Calculated properties

| compound | space group | functional | root mean square Fermi speed [×10⁶ m/s] | coupling weighted logarithmic mean phonon energy [meV] | coupling weighted root mean square phonon energy [meV] | lambda times mean square phonon energy [meV²] | phonon energy below which half of lambda lies [meV] | highest phonon energy [meV] |
|---|---|---|---|---|---|---|---|---|
| NiPtSi$_{2}$ | #11 | DFT (r2SCAN) | 0.54 | 19 | 25 | 270 | 18 | 53 |
| LaMgPt$_{4}$ | #216 | PBEsol + SOC | 0.42 | 7.9 | 10 | 56 | 7.3 | 29 |
| Y$_{2}$Au$_{3}$GaAl$_{4}$ | #115 | PBEsol + SOC | 0.66 | 11 | 18 | 130 | 11 | 46 |
| In3Te4 | R-3m | PBEsol + SOC | 0.75 | 7.3 | 9.1 | 35 | 6.9 | 18 |
| L12 ZrIr3 | Pm-3m | PBEsol + SOC | 0.50 | 16 | 18 | 120 | 17 | 28 |
| SnP | #107 | DFT (r2SCAN) | 1.39 | 18 | 23 | 190 | 24 | 36 |
| Hf$_{2}$GaSb$_{3}$ | #115 | DFT (r2SCAN) | 0.66 | 13 | 15 | 91 | 13 | 26 |
| TiW$_{3}$ | #71 | DFT (r2SCAN) | 0.52 | 19 | 23 | 200 | 20 | 38 |